DFT results

[DD-RSH-CAM] monoclinic zirconium(IV) oxide, Cl in an interstitial position: distance from the Cl atom to its nearest neighbour, O (charge +3) = 1.78 Å, distance from the Cl atom to its nearest neighbour, O (charge +1) = 1.83 Å, distance from the Cl atom to its nearest neighbour, O (charge 0) = 2.17 Å, distance from the Cl atom to its nearest neighbour, O (charge -1) = 2.46 Å